Calculated properties

SnGeF6 [C2/m] by DFT-r2SCAN → 46 component of the elastic stiffness tensor in Voigt notation -12.7 GPa
TiNiAs [Pnma] by DFT-r2SCAN → 44 component of the elastic stiffness tensor in Voigt notation 91.1 GPa, 55 component of the elastic stiffness tensor in Voigt notation 56.6 GPa, 66 component of the elastic stiffness tensor in Voigt notation 73.6 GPa
Cs2CrCl5·4H2O [C2/c] by r²SCAN+U → 11 component of the elastic stiffness tensor in Voigt notation 19.9 GPa, 12 component of the elastic stiffness tensor in Voigt notation 10.2 GPa, 13 component of the elastic stiffness tensor in Voigt notation 7.8 GPa, 22 component of the elastic stiffness tensor in Voigt notation 27.2 GPa, 23 component of the elastic stiffness tensor in Voigt notation 12.1 GPa, 33 component of the elastic stiffness tensor in Voigt notation 27.0 GPa
Ba8In2Ga [C2/m] by DFT-r2SCAN → 44 component of the elastic stiffness tensor in Voigt notation 11.6 GPa, 55 component of the elastic stiffness tensor in Voigt notation 6.7 GPa, 66 component of the elastic stiffness tensor in Voigt notation 11.8 GPa, 15 component of the elastic stiffness tensor in Voigt notation -3.0 GPa, 25 component of the elastic stiffness tensor in Voigt notation -0.2 GPa, 35 component of the elastic stiffness tensor in Voigt notation -0.3 GPa
Sc2GaB2 [Cmmm] by DFT-r2SCAN → 44 component of the elastic stiffness tensor in Voigt notation 141 GPa, 55 component of the elastic stiffness tensor in Voigt notation 145 GPa, 66 component of the elastic stiffness tensor in Voigt notation 140 GPa
K5TlBr6 [C2/m] by r²SCAN+rVV10 → 11 component of the elastic stiffness tensor in Voigt notation 29.8 GPa, 12 component of the elastic stiffness tensor in Voigt notation 10.0 GPa, 13 component of the elastic stiffness tensor in Voigt notation 15.4 GPa, 22 component of the elastic stiffness tensor in Voigt notation 29.7 GPa, 23 component of the elastic stiffness tensor in Voigt notation 15.4 GPa, 33 component of the elastic stiffness tensor in Voigt notation 24.2 GPa
Zr6ON [R-3] by DFT-r2SCAN → 15 component of the elastic stiffness tensor in Voigt notation -1.3 GPa
Co4Nb2O9 [P-3c1] by r²SCAN+U → 11 component of the elastic stiffness tensor in Voigt notation 277 GPa, 12 component of the elastic stiffness tensor in Voigt notation 149 GPa, 13 component of the elastic stiffness tensor in Voigt notation 116 GPa, 33 component of the elastic stiffness tensor in Voigt notation 260 GPa, 44 component of the elastic stiffness tensor in Voigt notation 39.8 GPa, 14 component of the elastic stiffness tensor in Voigt notation 10.3 GPa
CoPd3Ge4 [Pm] by DFT-r2SCAN → 44 component of the elastic stiffness tensor in Voigt notation 70.8 GPa, 55 component of the elastic stiffness tensor in Voigt notation 91.9 GPa, 66 component of the elastic stiffness tensor in Voigt notation 84.0 GPa, 15 component of the elastic stiffness tensor in Voigt notation -1.3 GPa, 25 component of the elastic stiffness tensor in Voigt notation -6.7 GPa, 35 component of the elastic stiffness tensor in Voigt notation -1.4 GPa
Hf6PdSn2 [P-62m] by DFT-r2SCAN → 11 component of the elastic stiffness tensor in Voigt notation 213 GPa, 12 component of the elastic stiffness tensor in Voigt notation 86.2 GPa, 13 component of the elastic stiffness tensor in Voigt notation 105 GPa, 33 component of the elastic stiffness tensor in Voigt notation 158 GPa, 44 component of the elastic stiffness tensor in Voigt notation 86.5 GPa
CoIr3 [Pmm2] by DFT-r2SCAN → 11 component of the elastic stiffness tensor in Voigt notation 604 GPa, 12 component of the elastic stiffness tensor in Voigt notation 188 GPa, 13 component of the elastic stiffness tensor in Voigt notation 197 GPa, 22 component of the elastic stiffness tensor in Voigt notation 605 GPa, 23 component of the elastic stiffness tensor in Voigt notation 207 GPa, 33 component of the elastic stiffness tensor in Voigt notation 537 GPa
MgPdGa5 [P4/mmm] by DFT-r2SCAN → 11 component of the elastic stiffness tensor in Voigt notation 114 GPa, 12 component of the elastic stiffness tensor in Voigt notation 43.4 GPa, 13 component of the elastic stiffness tensor in Voigt notation 73.7 GPa, 33 component of the elastic stiffness tensor in Voigt notation 85.7 GPa, 44 component of the elastic stiffness tensor in Voigt notation 21.4 GPa, 66 component of the elastic stiffness tensor in Voigt notation 8.2 GPa
Sm2CoGe2 [C2/m] by DFT-r2SCAN → 46 component of the elastic stiffness tensor in Voigt notation 3.2 GPa
MgZnGa6 [P4/mmm] by DFT-r2SCAN (remark: elastically unstable) → 11 component of the elastic stiffness tensor in Voigt notation 78.4 GPa, 12 component of the elastic stiffness tensor in Voigt notation 52.3 GPa, 13 component of the elastic stiffness tensor in Voigt notation 54.0 GPa, 33 component of the elastic stiffness tensor in Voigt notation 78.5 GPa, 44 component of the elastic stiffness tensor in Voigt notation -9.2 GPa, 66 component of the elastic stiffness tensor in Voigt notation 10.7 GPa
Rb2Li2CeSe4 [C2/m] by r²SCAN+rVV10 → 46 component of the elastic stiffness tensor in Voigt notation 1.7 GPa
Ta4Nb3Mo [P4/mmm] by DFT-r2SCAN → 11 component of the elastic stiffness tensor in Voigt notation 290 GPa, 12 component of the elastic stiffness tensor in Voigt notation 157 GPa, 13 component of the elastic stiffness tensor in Voigt notation 154 GPa, 33 component of the elastic stiffness tensor in Voigt notation 278 GPa, 44 component of the elastic stiffness tensor in Voigt notation 44.6 GPa, 66 component of the elastic stiffness tensor in Voigt notation 37.3 GPa